Calculated properties

Calculations on a Ga atom (bonded to 4 O; 3.85 Å from the defect) at interstitial H (charge -1; as H on metal; nearest metals Ga at 1.6 Å, Ga at 1.6 Å, Ga at 2.9 Å, Ga at 3.0 Å and Ga at 3.3 Å) in Ga-Zn-O in the amorphous phase (Ga:Zn at. ratio 5:1) with HSE06 on r²SCAN geometries (remark: such values missed their lab check; a learned potential made the glass; usually not the lowest form at this charge) yield a ⁷¹Ga quadrupolar coupling constant C_Q of 33.6 MHz.
With LAK on r²SCAN geometries, we obtain for a Ga atom (bonded to 5 O; to 4 O without the defect; 2.59 Å from the defect) at interstitial H (charge -1; as a hydroxyl; nearest metals Ga at 2.4 Å, Ga at 2.6 Å, Ga at 2.6 Å, Ga at 2.7 Å and Ga at 2.8 Å) in amorphous Ga2O3 (remark: such values missed their lab check; a learned potential made the glass; metals trap two of the electrons; includes a lasting rearrangement of the glass) a ⁷¹Ga quadrupolar coupling constant C_Q of 17.1 MHz.
Calculations on a Ga atom (neighbours O at 1.84, 1.84 and 1.88 Å; H at 1.65 Å; nearest metal In at 3.18 Å; 1.65 Å from the defect) at an O vacancy holding two H (charge 0; as two H on metals; the missing O was bonded to 2 In, 1 Ga and 1 Zn; nearest metals Zn at 1.7 Å, Ga at 2.0 Å, In at 2.8 Å, In at 2.8 Å and In at 3.2 Å) in amorphous multicomponent oxide with In, Ga and Zn cations in a mole ratio of 3:2:1 with LAK on r²SCAN geometries (remark: such values missed their lab check; a learned potential made the glass; includes a lasting rearrangement of the glass; the sign means little, as η is near 1) yield a ⁷¹Ga quadrupolar coupling constant C_Q of -11.1 MHz and an EFG tensor asymmetry of 0.84.
Calculations on a Ga atom (with a share of the trapped electrons; neighbours O at 1.91, 1.92 and 1.93 Å; nearest metal Ga at 2.47 Å; 2.02 Å from the defect) at an O vacancy (charge 0; the missing O was bonded to 2 Ga and 1 Zn; nearest metals Ga at 0.9 Å, Ga at 2.0 Å, Zn at 2.2 Å, Zn at 2.9 Å and Ga at 3.2 Å) in amorphous multicomponent oxide with In, Ga and Zn cations in a mole ratio of 2:3:1 with HSE06 on r²SCAN geometries (remark: such values missed their lab check; a learned potential made the glass; includes a lasting rearrangement of the glass; the sign means little, as η is near 1) yield a ⁷¹Ga quadrupolar coupling constant C_Q of 22.4 MHz and an EFG tensor asymmetry of 0.98.
With HSE06 on r²SCAN geometries, we obtain for a Ga atom (bonded to 4 O; 1.78 Å from the defect) at an O vacancy with one H 3.4 Å away (charge +1; as H on metal; the missing O was bonded to 1 In and 3 Ga; the metals nearest to the vacant site are Ga at 1.8 Å, Ga at 2.0 Å, Ga at 2.2 Å, In at 2.7 Å and Ga at 3.3 Å) in In-Ga-O in the amorphous phase (In:Ga at. ratio 1:2) (remark: such values missed their lab check; a learned potential made the glass) a ⁷¹Ga quadrupolar coupling constant C_Q of 30.1 MHz.
Calculations on a Ga atom (bonded to 4 O; 2.79 Å from the defect) at an O vacancy with one H 2.5 Å away (charge -1; as H on metal; the missing O was bonded to 2 In and 2 Zn; the metals nearest to the vacant site are In at 1.7 Å, Zn at 1.8 Å, In at 2.1 Å, Zn at 2.3 Å and Ga at 3.4 Å) in amorphous InGaZnO4 of low density (5.24 g/cm³) with HSE06 on r²SCAN geometries (remark: such values missed their lab check; a learned potential made the glass; it may ionize in a larger cell; metals trap two of the electrons, and in HSE06 such forms are almost never as stable as charge +1) yield a ⁷¹Ga quadrupolar coupling constant C_Q of 15.8 MHz.
With HSE06 on r²SCAN geometries, we obtain for a Ga atom (with a share of the trapped electrons; neighbours O at 1.91, 1.92 and 1.95 Å; nearest metal Zn at 2.41 Å; 1.73 Å from the defect) at an O vacancy holding one H (charge -1; as H on metal; the missing O was bonded to 2 Ga and 1 Zn; nearest metals Zn at 1.6 Å, Ga at 1.7 Å, Ga at 1.9 Å, Ga at 3.2 Å and Ga at 3.2 Å) in amorphous multicomponent oxide with In, Ga and Zn cations in a mole ratio of 1:4:1 (remark: such values missed their lab check; a learned potential made the glass; metals trap two of the electrons, and in HSE06 such forms are almost never as stable as charge +1) a ⁷¹Ga quadrupolar coupling constant C_Q of -26.7 MHz and an EFG tensor asymmetry of 0.41.
With r²SCAN with semicore states, we obtain for a Ga atom (bonded to 4 O at 1.83 to 1.88 Å) (the lower in coupling of 2 such) in amorphous Ga-Zn oxide (Ga:Zn = 1:1) (defect-free, quenched sample 8) (remark: such values missed their lab check; a learned potential made the glass) a ⁷¹Ga quadrupolar coupling constant C_Q of -8.7 MHz.
Calculations on a Ga atom (bonded to 5 O; to 4 O without the defect; 2.49 Å from the defect) at interstitial H (charge +1; as a hydroxyl; nearest metals Ga at 2.5 Å, In at 2.6 Å, Ga at 2.6 Å, Ga at 2.7 Å and In at 2.8 Å) in amorphous In-Ga oxide (In:Ga = 1:1) with LAK on r²SCAN geometries (remark: such values missed their lab check; a learned potential made the glass; includes a lasting rearrangement of the glass) yield a ⁷¹Ga quadrupolar coupling constant C_Q of 17.0 MHz.
Calculations on a Ga atom (bonded to 4 O; 3.20 Å from the defect) at an O vacancy holding two H (charge 0; as two H on metals; the missing O was bonded to 2 Ga and 2 Zn; nearest metals Zn at 1.7 Å, Ga at 2.0 Å, Ga at 2.2 Å, Zn at 2.4 Å and Zn at 3.5 Å) in amorphous Ga-Zn oxide (Ga:Zn = 2:1) with DFT (r2SCAN) (remark: such values missed their lab check; a learned potential made the glass) yield a ⁷¹Ga quadrupolar coupling constant C_Q of 16.4 MHz and an EFG tensor asymmetry of 0.49.
Calculations on a Ga atom (bonded to 4 O; 3.43 Å from the defect) at interstitial H (charge -1; as a hydroxyl; nearest metals Zn at 2.4 Å, In at 2.5 Å, Zn at 2.7 Å, In at 2.8 Å and In at 3.0 Å) in amorphous multicomponent oxide with In, Ga and Zn cations in a mole ratio of 4:1:1 with DFT (r2SCAN) (remark: such values missed their lab check; a learned potential made the glass; it may ionize in a larger cell; metals trap two of the electrons, and in HSE06 such forms are almost never as stable as charge +1) yield a ⁷¹Ga quadrupolar coupling constant C_Q of 10.9 MHz and an EFG tensor asymmetry of 0.60.
Calculations on a Ga atom (bonded to 5 O; 3.67 Å from the defect) at an O vacancy (charge 0; the missing O was bonded to 3 Ga; nearest metals Ga at 1.5 Å, Ga at 2.0 Å, Ga at 2.1 Å, In at 3.5 Å and Ga at 3.7 Å) in amorphous In-Ga oxide (In:Ga = 1:5) with HSE06 on r²SCAN geometries (remark: such values missed their lab check; a learned potential made the glass) yield a ⁷¹Ga quadrupolar coupling constant C_Q of 16.1 MHz.
Calculations on a Ga atom (bonded to 4 O; 3.74 Å from the defect) at interstitial H (charge +1; as a hydroxyl; nearest metals Zn at 2.4 Å, Zn at 2.4 Å, Zn at 2.6 Å, Ga at 2.8 Å and Zn at 2.8 Å) in amorphous multicomponent oxide with In, Ga and Zn cations in a mole ratio of 1:3:6 with HSE06 on r²SCAN geometries (remark: such values missed their lab check; a learned potential made the glass; includes a lasting rearrangement of the glass) yield a ⁷¹Ga quadrupolar coupling constant C_Q of -12.2 MHz.
With HSE06 on r²SCAN geometries, we obtain for a Ga atom (bonded to 4 O; 2.71 Å from the defect) at interstitial H (charge -1; as a hydroxyl; nearest metals Zn at 2.5 Å, Ga at 2.5 Å, Zn at 2.6 Å, Ga at 2.7 Å and Zn at 2.8 Å) in Ga-Zn-O in the amorphous phase (Ga:Zn at. ratio 1:2) (remark: such values missed their lab check; a learned potential made the glass; it may ionize in a larger cell; metals trap two of the electrons, and in HSE06 such forms are almost never as stable as charge +1) a ⁷¹Ga quadrupolar coupling constant C_Q of 9.8 MHz.
Calculations on a Ga atom (bonded to 4 O; 3.65 Å from the defect) at an O vacancy holding one H (charge -1; as H on metal; the missing O was bonded to 2 In and 2 Ga; nearest metals Ga at 1.8 Å, In at 2.3 Å, In at 2.6 Å, Ga at 3.4 Å and Ga at 3.5 Å) in In-Ga-O in the amorphous phase (In:Ga at. ratio 3:1) with DFT (r2SCAN) (remark: such values missed their lab check; a learned potential made the glass; the structure isn't a minimum in HSE06; it may ionize in a larger cell; metals trap two of the electrons, and in HSE06 such forms are almost never as stable as charge +1; includes a lasting rearrangement of the glass) yield a ⁷¹Ga quadrupolar coupling constant C_Q of 21.8 MHz and an EFG tensor asymmetry of 0.48.
Calculations on a Ga atom (bonded to 4 O at 1.81 to 1.93 Å) in amorphous multicomponent oxide with In, Ga and Zn cations in a mole ratio of 2:1:1 (pristine structure from quench run 8) with r²SCAN with semicore states (remark: such values missed their lab check; a learned potential made the glass) yield a ⁷¹Ga quadrupolar coupling constant C_Q of 19.4 MHz.